Calculated properties

compound, symmetry, case, method, remark, result
BaSrMnO4, I4mm, "Pb substituting for Sr, 1 in 4", DFT (r2SCAN), -, total spin magnetic moment of the cell 0.000 μ_B; max. atomic spin moment ms 2.576 μ_B
Sr₃TiFe₂O₉ (strontium titanium iron oxide), #164, "Ru_{Fe}, substituted fraction x = 1/6", hybrid DFT (HSE06), -, total spin magnetic moment of the cell 24 μ_B; max. atomic spin moment ms 4.035 μ_B
GaS, R-3m, "Ir substituting for Ga, 1 in 14", rVV10, -, total spin magnetic moment of the cell 2 μ_B; max. atomic spin moment ms 0.854 μ_B
Rh₄CoAl₅ intermetallic, #123, "Ni_{Co}, substituted fraction x = 1/4", DFT (r2SCAN), doubtful, total spin magnetic moment of the cell 2.761 μ_B
Ga2Al2PAs3, Pmm2, "neutral Ga vacancy (next to 2 As and 2 P), 32-atom cell", DFT (PBEsol), "doubtful: the moment doesn't fit the electron count, so bands are partly filled on this k-mesh", total spin magnetic moment of the cell 1.841 μ_B; max. atomic spin moment ms 0.185 μ_B
Zn₈S₄Se₃Te, #25, "Vac_{Zn}⁰ (site 4 of 5), 32-site supercell", DFT (PBEsol), doubtful, total spin magnetic moment of the cell 0.332 μ_B; max. atomic spin moment ms 0.075 μ_B
K₂Cu₂GeS₄, #13, "Al_{Ge}, substituted fraction x = 1/4", DFT (PBEsol), -, total spin magnetic moment of the cell 0.999 μ_B; max. atomic spin moment ms 0.080 μ_B
RbGd₂CuS₄ (rubidium gadolinium copper sulfide), #63, "P_{S} (next to 2 Cu), substituted fraction x = 1/16", DFT (PBEsol), -, total spin magnetic moment of the cell 55 μ_B; max. atomic spin moment ms 6.900 μ_B
Na₂TiGeO₅, #129, "Vac_{Ti}⁰, 36-site supercell", DFT (r2SCAN), -, total spin magnetic moment of the cell 4 μ_B
CrAlSe₃ (chromium aluminum selenide), #36, "Se_{Al}⁰, 30-site supercell", r²SCAN+rVV10, "doubtful: the moment doesn't fit the electron count, so bands are partly filled on this k-mesh", total spin magnetic moment of the cell 17.89 μ_B; max. atomic spin moment ms 3.106 μ_B
BaZrO₃ (BZO), #140, "Ca_{Zr}, substituted fraction x = 1/8", DFT (PBEsol), "doubtful: the moment doesn't fit the electron count, so bands are partly filled on this k-mesh", total spin magnetic moment of the cell 1.627 μ_B; max. atomic spin moment ms 0.188 μ_B
Cd₄HgS₄Se, #1, "Sb_{S} (site 4 of 4), substituted fraction x = 1/16", DD-r²SCANH, doubtful, total spin magnetic moment of the cell 1 μ_B
ZrS₃ (zirconium trisulfide), #11, "Lu_{Zr}, substituted fraction x = 1/8", rVV10, "doubtful: the moment doesn't fit the electron count, so bands are partly filled on this k-mesh", total spin magnetic moment of the cell 0.726 μ_B; max. atomic spin moment ms 0.065 μ_B
CaFeTeO₆, #149, "Hᵢ⁰, 27-site supercell", LAK, -, total spin magnetic moment of the cell 13 μ_B; max. atomic spin moment ms 3.737 μ_B
InGa6As7, Cm, "neutral Ga vacancy (site 5 of 6), 42-atom cell", DFT (r2SCAN), "doubtful: the moment doesn't fit the electron count, so bands are partly filled on this k-mesh", total spin magnetic moment of the cell 1.667 μ_B; max. atomic spin moment ms 0.229 μ_B
Mg₂ZrO₄ (magnesium zirconium oxide), #227, "Mg_{Zr}⁰, 28-site supercell", DFT (r2SCAN), -, total spin magnetic moment of the cell 2 μ_B; max. atomic spin moment ms 0.411 μ_B
CsH₂I, #59, "Te_{I}, substituted fraction x = 1/8", rSCAN, -, total spin magnetic moment of the cell 1 μ_B; max. atomic spin moment ms 0.442 μ_B
InSeO3F, P21/m, "H substituting for O (2-fold site), 1 in 12", MS0, -, total spin magnetic moment of the cell 1 μ_B; max. atomic spin moment ms 0.418 μ_B
WTi₂SiC₄, #156, "Cr_{W}, substituted fraction x = 1/4", DFT (PBEsol), -, total spin magnetic moment of the cell 2.012 μ_B; max. atomic spin moment ms 1.407 μ_B
Ba₂Cu₃VS₆ (barium copper vanadium sulfide), #15, "Cl_{S} (4-fold site), substituted fraction x = 1/12", DFT (r2SCAN), -, total spin magnetic moment of the cell 1 μ_B; max. atomic spin moment ms 1.029 μ_B
Ga₃AlSe₃S, #186, "Ge_{Al}, substituted fraction x = 1/6", TASK, doubtful, total spin magnetic moment of the cell 0.125 μ_B; max. atomic spin moment ms 0.022 μ_B
In₆Al₂P₅As₃, #1, "Vac_{In}⁰ (site 2 of 6), 32-site supercell", sX-LDA, doubtful, total spin magnetic moment of the cell 0.500 μ_B; max. atomic spin moment ms 0.334 μ_B
V5O12, P1, "neutral O vacancy (site 8 of 12), 34-atom cell", WC, -, total spin magnetic moment of the cell 4 μ_B; max. atomic spin moment ms 0.871 μ_B
Mn7Fe, Fm-3m, "neutral Fe-on-Mn antisite (next to 12 Mn), 32-atom cell", DFT (r2SCAN), doubtful, total spin magnetic moment of the cell 116.4 μ_B